First-principles data

At the r2SCAN with semicore states level, an O atom (bonded to 4 Zn at 1.97 to 2.03 Å) in amorphous gallium-zinc oxide (1:5 Ga:Zn) (defect-free quenched configuration #1) (remark: such values missed their lab check; a learned potential made the glass) shows a quadrupole coupling C_Q of ¹⁷O of 3.86 MHz. According to HSE06 on r2SCAN geometries, an O atom (bonded to 2 In and 2 Zn; 3.98 Å from the defect) at an O vacancy (charge +2; the missing O was bonded to 2 Ga and 1 Zn; nearest metals Zn at 2.1 Å, Ga at 2.3 Å, Ga at 2.8 Å, Zn at 3.1 Å and In at 3.1 Å) in amorphous oxide with a metal composition of In:Ga:Zn = 2:1:2 (remark: such values missed their lab check; a learned potential made the glass) has a quadrupole coupling C_Q of ¹⁷O of 2.19 MHz. According to r2SCAN meta-GGA, an O atom (bonded to 2 In and 1 Ga; 3.79 Å from the defect) at interstitial H (charge -1; as H on metal; nearest metals In at 1.8 Å, Ga at 3.0 Å, Ga at 3.0 Å, In at 3.0 Å and Zn at 3.1 Å) in reduced-density amorphous InGaZnO4 (ρ = 4.75 g cm⁻³) (remark: such values missed their lab check; a learned potential made the glass; usually not the lowest form at this charge) has a quadrupole coupling C_Q of ¹⁷O of 4.51 MHz and a field-gradient asymmetry η of 0.76. At the LAK on r2SCAN geometries level, an O atom (bonded to 1 In and 3 Zn at 1.95 to 2.24 Å) in amorphous indium-zinc oxide (1:1 In:Zn) (defect-free quenched configuration #2) (remark: such values missed their lab check; a learned potential made the glass) shows a quadrupole coupling C_Q of ¹⁷O of 2.62 MHz.